C16H16CdN6O8 in P-1 by r2SCAN and r2SCAN+rVV10 → ion-clamped dielectric constant 2.92, ionic dielectric constant ε$_{ion}$ 1.37, refr. index 1.71, birefringence magnitude 0.268, reflectance in the transparent region below the gap 0.068, electronic contribution to the polarizability 39.9 Å³ per formula unit